Calculated properties

Task: estimate the TASK on r²SCAN geometries result for As-doped InP (F-43m, 3.1×10²⁰ cm⁻³, 1.56% of P sites substituted) (periodic array of neutral dopants, at the undoped r2SCAN+rVV10 lattice, no spin-orbit coupling) (remark: not checked against measurements).
Answer: rms electron–impurity matrix element times supercell volume at momentum transfer 0.93 Å⁻¹, 0.88 eV from the band edge 12 eV Å³

Task: estimate the r2SCAN result for anatase TiO2:Cl (I41/amd) with Cl_O on 3.12% of O sites, 1.8×10²¹ cm⁻³ (periodic array of neutral dopants, at the undoped r2SCAN lattice, site symmetry m, no spin-orbit coupling) (remark: not checked against measurements).
Answer: rms electron–impurity matrix element times supercell volume at momentum transfer 0.66 Å⁻¹, 0.12 eV from the band edge 29 eV Å³

Q: What does LAK on r²SCAN geometries give for rutile GeO2 (P42/mnm) containing 7.5×10²⁰ cm⁻³ substitutional Zr on Ge sites (2.08% site fraction) (periodic array of neutral dopants, at the undoped r2SCAN lattice, no spin-orbit coupling) (remark: not checked against measurements)?
A: The rms electron–impurity matrix element times supercell volume at momentum transfer 0.62 Å⁻¹, 1.07 eV from the band edge is 12 eV Å³.

Task: estimate the r2SCAN result for crystalline GaP (F-43m) containing 6.25 S_P impurities per hundred P sites (1.5×10²¹ cm⁻³) (periodic array of neutral dopants, at the undoped r2SCAN lattice, no spin-orbit coupling) (remark: not checked against measurements).
Answer: rms electron–impurity matrix element times supercell volume at momentum transfer 1.15 Å⁻¹, 0.03 eV from the band edge 72 eV Å³

Task: estimate the LAK on r²SCAN geometries result for cubic SrTiO3 (Pm-3m) containing 1.0×10²¹ cm⁻³ substitutional Ge on Ti sites (6.25% site fraction) (periodic array of neutral dopants, at the undoped r2SCAN lattice, no spin-orbit coupling) (remark: not checked against measurements).
Answer: rms electron–impurity matrix element times supercell volume at momentum transfer 0.80 Å⁻¹, 0.09 eV from the band edge 70 eV Å³

Task: estimate the LAK on r²SCAN geometries result for Zn2SnO4 (P4122) with H on 3.12% of the O sites (1.5×10²¹ cm⁻³) (periodic array of neutral dopants, site beside 3 Zn and 1 Sn, at the undoped r2SCAN lattice, site symmetry 1, no spin-orbit coupling) (remark: not checked against measurements).
Answer: rms electron–impurity matrix element times supercell volume at momentum transfer 0.81 Å⁻¹, 1.69 eV from the band edge 170 eV Å³

Q: What does r2SCAN give for 4H-SiC (P63mc) with Se on 1.56% of the Si sites (7.6×10²⁰ cm⁻³) (periodic array of neutral dopants, site beside 4 C (quasi-cubic), at the undoped r2SCAN lattice, site symmetry 3m, no spin-orbit coupling) (remark: not checked against measurements; another form is close in energy, and other methods may prefer it)?
A: The rms electron–impurity matrix element times supercell volume at momentum transfer 1.18 Å⁻¹, 0.00 eV from the band edge is 13 eV Å³.

Task: estimate the TASK on r²SCAN geometries result for crystalline GaAlAs2 (P-4m2) with 6.8×10²⁰ cm⁻³ of Si impurities at 6.25% Ga-site occupancy (ordered alloy, periodic array of neutral dopants, at the undoped r2SCAN lattice, no spin-orbit coupling) (remark: not checked against measurements).
Answer: rms electron–impurity matrix element times supercell volume at momentum transfer 1.11 Å⁻¹, 0.00 eV from the band edge 93 eV Å³

Q: What does TASK on r²SCAN geometries give for α-Ga2O3 (R-3c) with Si on 1.56% of the Ga sites (6.5×10²⁰ cm⁻³) (periodic array of neutral dopants, at the undoped r2SCAN lattice, no spin-orbit coupling) (remark: not checked against measurements)?
A: The rms electron–impurity matrix element times supercell volume at momentum transfer 0.59 Å⁻¹, 1.04 eV from the band edge is 14 eV Å³.

Task: estimate the LAK on r²SCAN+rVV10 geometries result for 2H-MoSe2:S (P63/mmc, [S] = 3.2×10²⁰ cm⁻³, 1% of Se sites) (bulk layered crystal, periodic array of neutral dopants, at the undoped r2SCAN+rVV10 lattice, no spin-orbit coupling) (remark: not checked against measurements).
Answer: rms electron–impurity matrix element times supercell volume at momentum transfer 0.76 Å⁻¹, 0.00 eV from the band edge 2 eV Å³

Q: What does HSE06 on r²SCAN geometries give for heavily hafnium-doped GaN (P63mc, 2.78% of the gallium replaced, 1.2×10²¹ dopant atoms/cm³) (periodic array of neutral dopants, at the undoped r2SCAN lattice, no spin-orbit coupling) (remark: not checked against measurements)?
A: The rms electron–impurity matrix element times supercell volume at momentum transfer 0.61 Å⁻¹, 1.21 eV from the band edge is 27 eV Å³.

Task: estimate the LAK on r²SCAN geometries result for Ga-doped wurtzite CdS (P6₃mc) with Ga on 1.39% of the Cd sites (2.8×10²⁰ cm⁻³) (periodic array of neutral dopants, at the undoped r2SCAN+rVV10 lattice, no spin-orbit coupling) (remark: not checked against measurements).
Answer: rms electron–impurity matrix element times supercell volume at momentum transfer 0.31 Å⁻¹, 0.46 eV from the band edge 210 eV Å³

Q: What does HSE06 on r²SCAN+rVV10 geometries give for Te-doped 2H-MoSe2 (P63/mmc, 6.25% of Se sites substituted, 2.0×10²¹ cm⁻³) (bulk layered crystal, periodic array of neutral dopants, at the undoped r2SCAN+rVV10 lattice, no spin-orbit coupling) (remark: not checked against measurements)?
A: The rms electron–impurity matrix element times supercell volume at momentum transfer 1.10 Å⁻¹, 0.03 eV from the band edge is 12 eV Å³.

Q: What does LAK on r²SCAN geometries give for heavily arsenic-doped ZnO (P63mc, 6.25% of the zinc replaced, 2.6×10²¹ dopant atoms/cm³) (periodic array of neutral dopants, at the undoped r2SCAN lattice, site symmetry m, no spin-orbit coupling) (remark: not checked against measurements)?
A: The rms electron–impurity matrix element times supercell volume at momentum transfer 0.60 Å⁻¹, 1.05 eV from the band edge is 150 eV Å³.

Q: What does TASK on r²SCAN geometries give for α-phase Ga2O3 (R-3c) where W occupies 1.56% of the Ga sites, dopant density 6.5 × 10²⁰ cm⁻³ (periodic array of neutral dopants, at the undoped r2SCAN lattice, no spin-orbit coupling) (remark: not checked against measurements)?
A: The rms electron–impurity matrix element times supercell volume at momentum transfer 0.59 Å⁻¹, 1.04 eV from the band edge is 34 eV Å³.

Task: estimate the r2SCAN result for BP (F-43m) with O on 3.12% of the P sites (1.3×10²¹ cm⁻³) (periodic array of neutral dopants, at the undoped r2SCAN lattice, site symmetry 3m, no spin-orbit coupling) (remark: not checked against measurements).
Answer: rms electron–impurity matrix element times supercell volume at momentum transfer 0.69 Å⁻¹, 0.04 eV from the band edge 93 eV Å³